Computed values

| formula | symmetry | system | functional | remark | result |
|---|---|---|---|---|---|
| C15 Rh$_{2}$La | - | Ag substitutional on Rh, 1 in 16 | DFT-LDA | doubtful: the average over energy may be far from the value at the Fermi level itself, and can even change the other way | density of electronic states g(E) within roughly 0.4 eV on either side of the Fermi level 0.640 states/eV per atom |
| HfZrCu2Sn4 | P4mm | - | r²SCAN+SOC | - | density of electronic states g(E) within roughly 0.4 eV on either side of the Fermi level 0.396 states/eV per atom |
| HfB12 | Fm-3m | C substituting for B, 2.08% C | DFT (PBEsol) | - | density of electronic states g(E) within roughly 0.4 eV on either side of the Fermi level 0.095 states/eV per atom |
| Al$_{3}$Ga$_{2}$O$_{8}$ | #12 | - | DFT (PBEsol) | - | density of electronic states g(E) within roughly 0.4 eV on either side of the Fermi level 0.385 states/eV per atom; Voigt–Reuss–Hill shear modulus 80.39 GPa; Young's modulus (Voigt–Reuss–Hill average) 210.1 GPa; ν$_{VRH}$ 0.307; longitudinal wave velocity of the polycrystalline aggregate 7.960 km/s; transverse elastic wave velocity in the polycrystal 4.201 km/s |
| CrFe2Al | P4/mmm | - | DFT (PBEsol) | - | density of electronic states g(E) within roughly 0.4 eV on either side of the Fermi level 1.182 states/eV per atom; maximum spin magnetic moment on a single atom 0.000 μ_B |
| NiCo$_{8}$MoTa$_{2}$ | #156 | neutral vacant Co site (next to 6 Co, 2 Mo, 1 Ni and 3 Ta), 36-atom cell | r2SCAN meta-GGA | - | density of electronic states g(E) within roughly 0.4 eV on either side of the Fermi level 1.117 states/eV per atom; spin polarisation near the Fermi level -23.27 %; total magnetic moment per cell 28.79 μ_B; maximum spin magnetic moment on a single atom 1.650 μ_B |
| Al$_{2}$InMgSr | #44 | neutral interstitial O, 25-atom cell | DFT (PBEsol) | - | density of electronic states g(E) within roughly 0.4 eV on either side of the Fermi level 0.300 states/eV per atom |
| Pt$_{2}$BaSb$_{2}$ | #12 | neutral vacant Ba site, 40-atom cell | HSE03 | - | density of electronic states g(E) within roughly 0.4 eV on either side of the Fermi level 0.445 states/eV per atom |
| ZrSc3Ir6In4 | Pm | - | DFT (PBEsol) | - | density of electronic states g(E) within roughly 0.4 eV on either side of the Fermi level 0.581 states/eV per atom; mixing energy relative to Sc$_{2}$Ir$_{3}$In$_{2}$ and Zr$_{2}$Ir$_{3}$In$_{2}$ in the R3m structure 3.930 meV per atom |
| Y3Rh9Sn3Si2 | P-62m | Lu substituting for Y, 1 in 6 | DFT (PBEsol) | - | density of electronic states g(E) within roughly 0.4 eV on either side of the Fermi level 0.291 states/eV per atom |
| CrPt4Ni3 | C2/m | Au substituting for Ni (next to 4 Ni and 8 Pt), 1 in 12 | HSE06 hybrid DFT | - | density of electronic states g(E) within roughly 0.4 eV on either side of the Fermi level 0.286 states/eV per atom; spin polarisation near the Fermi level -12.45 %; total magnetic moment per cell 29.97 μ_B; maximum spin magnetic moment on a single atom 3.174 μ_B |
| Al$_{3}$Pt$_{2}$ | #164 | Zn substitutional on Al (11-fold site), 1 in 27 | BEEF-vdW | - | density of electronic states g(E) within roughly 0.4 eV on either side of the Fermi level 0.207 states/eV per atom |
| Al$_{5}$Zn$_{2}$Sr | #71 | Ga substitutional on Al (7-fold site), 1 in 20 | optB88-vdW | - | density of electronic states g(E) within roughly 0.4 eV on either side of the Fermi level 0.270 states/eV per atom |
| Cu$_{2}$TaTiGe$_{4}$ | #99 | neutral vacant Ta site, 32-atom cell | r2SCAN meta-GGA | - | density of electronic states g(E) within roughly 0.4 eV on either side of the Fermi level 0.360 states/eV per atom |
| Ta4Ir5 | I4/mmm | Pd substituting for Ir (next to 6 Ir and 6 Ta), 1 in 15 | optPBE-vdW | - | density of electronic states g(E) within roughly 0.4 eV on either side of the Fermi level 0.703 states/eV per atom |
| Co$_{3}$Ti$_{2}$Sc | #123 | neutral vacant Sc site, 24-atom cell | DFT (PBEsol) | - | density of electronic states g(E) within roughly 0.4 eV on either side of the Fermi level 0.857 states/eV per atom; spin polarisation near the Fermi level 8.81 %; total magnetic moment per cell 3.516 μ_B; maximum spin magnetic moment on a single atom 0.557 μ_B |
| L12 CuAu$_{3}$ | - | - | HSE06 hybrid DFT | - | density of electronic states g(E) within roughly 0.4 eV on either side of the Fermi level 0.239 states/eV per atom |
| AgCu7 | Cmmm | - | HISS | - | density of electronic states g(E) within roughly 0.4 eV on either side of the Fermi level 0.205 states/eV per atom |
| V$_{5}$P$_{3}$ | #193 | neutral vacant vanadium site (15-fold site), 32-atom cell | DFT (PBEsol) | - | density of electronic states g(E) within roughly 0.4 eV on either side of the Fermi level 0.871 states/eV per atom |
| CaLaFe2O6 | Pmn21 | Sc substituting for La, 1 in 4 | DFT (PBEsol) | - | density of electronic states g(E) within roughly 0.4 eV on either side of the Fermi level 0.470 states/eV per atom; spin polarisation near the Fermi level -55.54 %; total magnetic moment per cell 25.95 μ_B; maximum spin magnetic moment on a single atom 2.684 μ_B |
| GaFe$_{3}$Ge$_{2}$ | #191 | neutral interstitial B, 36-atom cell | DFT (PBEsol) | - | density of electronic states g(E) within roughly 0.4 eV on either side of the Fermi level 0.681 states/eV per atom; spin polarisation near the Fermi level -51.45 %; maximum spin magnetic moment on a single atom 1.588 μ_B |
| CoSeS | #198 | Te substitutional on S, 1 in 8 | r²SCAN+rVV10 | - | density of electronic states g(E) within roughly 0.4 eV on either side of the Fermi level 0.737 states/eV per atom |
| IrFe$_{3}$Sc$_{2}$ | #166 | neutral vacant Sc site, 24-atom cell | HSE06 hybrid DFT | - | density of electronic states g(E) within roughly 0.4 eV on either side of the Fermi level 0.447 states/eV per atom; spin polarisation near the Fermi level -38.76 %; total magnetic moment per cell 29.67 μ_B; maximum spin magnetic moment on a single atom 3.120 μ_B |
| In$_{2}$Zn$_{3}$Ba$_{2}$ | #12 | neutral vacant Ba site, 28-atom cell | HSE06 hybrid DFT | - | density of electronic states g(E) within roughly 0.4 eV on either side of the Fermi level 0.561 states/eV per atom |